Calculated properties

[r2SCAN+U+rVV10] CuMg₃O₄ [P4₁22, #91]: largest atomic moment = 0.70 μB, magnetisation = 0.00 T, lead of parallel spins over the best other order = -8 meV per magnetic atom
[r²SCAN] CuNiV2O7 [P21/c]: largest atomic moment = 1.57 μB, magnetisation = 0.00 T, lead of parallel spins over the best other order = -15 meV per magnetic atom
[r2SCAN+U] CuPd₃O₄ [Pmna, #53]: largest atomic moment = 0.64 μB, magnetisation = 0.00 T, lead of parallel spins over the best other order = -32 meV per magnetic atom
[r²SCAN] MgNi₃Ge₂ [P6mm, #183] (remark: the magnetic order is undecided): largest atomic moment = 0.10 μB, magnetisation = 0.04 T, size of the spin polarisation at Fermi level = 21 %, lead of parallel spins over the best other order = 1.1 meV per magnetic atom